DFT results

| compound | space group | method | remark | average high-frequency dielectric constant | long-wavelength index of refraction (isotropic average) |
|---|---|---|---|---|---|
| MgHgCdS3 (magnesium mercury cadmium sulfide) | #44 | GGA-PBEsol | doubtful | 6.467 | 2.543 |
| Ag2LuBiTe4 (silver lutetium bismuth telluride) | #10 | HLE16 | doubtful | 13.01 | 3.607 |
| InGa2Al3N6 | P3m1 | GAM | - | 5.179 | 2.276 |
| KRbLaYTe4 | #10 | GGA-PBEsol | - | 6.579 | 2.565 |
| Cu2InGaSe4 (copper indium gallium selenide) | #82 | r²SCAN+D4 | - | 7.024 | 2.650 |
| K3Na3SbAs2H3 | #146 | r²SCAN+D3(BJ)-ATM | - | 4.777 | 2.186 |
| InGaY4N6 | Cm | GGA-PBEsol | doubtful | 7.160 | 2.676 |
| KAlS2 (potassium aluminum sulfide) | #15 | r²SCAN | - | 3.270 | 1.808 |